Nd2PtSi3 (space group P6222), partner: Mg(0001) / r²SCAN+rVV10 / adhesion energy per unit area on Mg(0001) calculated with r2SCAN+rVV10: 2.14 J/m^2
Ga2Te2Y3 (space group P-6m2), partner: Mg(0001) / r²SCAN+rVV10 / adhesion energy per unit area on Mg(0001) calculated with r2SCAN+rVV10: 1.61 J/m^2 / ratio of work of adhesion to work of cohesion for the interface with Mg(0001) (DFT, r2SCAN+rVV10): 1.14
Ti4Ni2O (space group R3m), partner: Mg(0001), face: (0 0 1) / r²SCAN+rVV10 / adhesion energy per unit area on Mg(0001) calculated with r2SCAN+rVV10: 2.98 J/m^2
HfMg2N2 (space group P-3m1) / r²SCAN+rVV10 / adhesion energy per unit area on Mg(0001) calculated with r2SCAN+rVV10: 1.79 J/m^2 / r2SCAN+rVV10 interfacial energy with Mg(0001): 0.11 J/m^2 / ratio of work of adhesion to work of cohesion for the interface with Mg(0001) (DFT, r2SCAN+rVV10): 1.26
Ba4BrN2 (space group R-3m) / r²SCAN+rVV10 / adhesion energy per unit area on Mg(0001) calculated with r2SCAN+rVV10: 1.09 J/m^2